Computed values

Task: estimate the DFT (PBEsol) result for V₂RhCo in P4/mmm, No. 123.
Answer: lowest optical phonon at the zone centre (negative if imaginary) 117.5 cm⁻¹

Q: What does PET-OMat-S (machine-learned potential) give for SrNi2O6 in P-31m?
A: The lowest optical phonon at the zone centre (negative if imaginary) is 122.7 cm⁻¹.

Q: What does DFT (PBEsol) give for C40 chromium disilicide in P6₂22, No. 180 (ε_[0001] = -0.5%, uniaxial)?
A: The lowest optical phonon at the zone centre (negative if imaginary) is 205.4 cm⁻¹.

Q: What does DFT (PBEsol) give for GaAl₃P₄ in Pmm2, No. 25 (biaxially strained by -0.75% in the (100) plane)?
A: The lowest optical phonon at the zone centre (negative if imaginary) is 99.55 cm⁻¹, the mean electronic relative permittivity is 8.867 and the long-wavelength refractive index (mean over directions) is 2.978.

Task: estimate the PET-OMat-S (machine-learned potential) result for FeRhCo₂ in P4/mmm, No. 123.
Answer: lowest optical phonon at the zone centre (negative if imaginary) 141.9 cm⁻¹

Q: What does PET-OMat-S+D3(BJ) (machine-learned potential) give for K₂PbBr₆ in I4/m, No. 87?
A: The lowest optical phonon at the zone centre (negative if imaginary) is 17.28 cm⁻¹.

Q: What does PET-MAD-S 1.6 (machine-learned potential) give for Cs₂CuRhF₆ in Fm3̄m, No. 225?
A: The lowest optical phonon at the zone centre (negative if imaginary) is 84.16 cm⁻¹.

Q: What does MACE-MPA-0 (machine-learned potential) give for CsIrS2 in R3m?
A: The lowest optical phonon at the zone centre (negative if imaginary) is 57.28 cm⁻¹.

Task: estimate the PET-MAD-S 1.6 (machine-learned potential) result for LaGa₂ in P6/mmm, No. 191 (biaxially strained by -3.6% in the (112̄0) plane).
Answer: lowest optical phonon at the zone centre (negative if imaginary) -39.25 cm⁻¹

Q: What does optPBE-vdW give for C10H16N4O4 in P21/c?
A: The lowest optical phonon at the zone centre (negative if imaginary) is 22.06 cm⁻¹.

Task: estimate the SevenNet-0 (machine-learned potential) result for BaReF₆ in R3̄m, No. 166.
Answer: lowest optical phonon at the zone centre (negative if imaginary) -47.91 cm⁻¹

Task: estimate the DFT-LDA result for InGaAs₂ in P3m1, No. 156.
Answer: lowest optical phonon at the zone centre (negative if imaginary) 45.31 cm⁻¹

Q: What does PET-OMat-S (machine-learned potential) give for CsNa₂BiSe₄ in I4̄2m, No. 121?
A: The lowest optical phonon at the zone centre (negative if imaginary) is 35.14 cm⁻¹.

Q: What does DFT (PBEsol) give for CsGeO₆Cl in P312, No. 149?
A: The lowest optical phonon at the zone centre (negative if imaginary) is 56.07 cm⁻¹, the mean electronic relative permittivity is 3.401 and the long-wavelength refractive index (mean over directions) is 1.844.

Q: What does rigid-ion Morse (force field) give for NiFe₂TiO₆ in R3, No. 146?
A: The lowest optical phonon at the zone centre (negative if imaginary) is 194.3 cm⁻¹.

Task: estimate the HSE12s result for TiRuNi₂Ge₂ in P4mm, No. 99.
Answer: lowest optical phonon at the zone centre (negative if imaginary) 24.67 cm⁻¹

Task: estimate the HSE06 hybrid DFT result for Nb₇Mo in I4/mmm, No. 139.
Answer: lowest optical phonon at the zone centre (negative if imaginary) 96.55 cm⁻¹

Q: What does PET-OMat-S (machine-learned potential) give for Nb2Mo5Co in Pmmm?
A: The lowest optical phonon at the zone centre (negative if imaginary) is 107.4 cm⁻¹.

Q: What does PET-OMat-S (machine-learned potential) give for GeSb₂Se₄ in I4̄m2, No. 119?
A: The lowest optical phonon at the zone centre (negative if imaginary) is -131.9 cm⁻¹.

Q: What does MACE-MPA-0 (machine-learned potential) give for LaRuN₂ in P3₁21, No. 152?
A: The lowest optical phonon at the zone centre (negative if imaginary) is 70.02 cm⁻¹.

Q: What does Stillinger-Weber (force field) give for CdZn₄Se₃Te₂ in Cm, No. 8?
A: The lowest optical phonon at the zone centre (negative if imaginary) is 65.31 cm⁻¹.

Task: estimate the PET-OMat-S (machine-learned potential) result for HfPd₆Sn in P4/mmm, No. 123.
Answer: lowest optical phonon at the zone centre (negative if imaginary) 89.15 cm⁻¹

Task: estimate the PET-OMat-S (machine-learned potential) result for Sr₂NiPdS₄ in C2/m, No. 12.
Answer: lowest optical phonon at the zone centre (negative if imaginary) 40.01 cm⁻¹

Task: estimate the AM05 result for trilithium nitride (Li₃N) in P6/mmm, No. 191.
Answer: lowest optical phonon at the zone centre (negative if imaginary) -82.15 cm⁻¹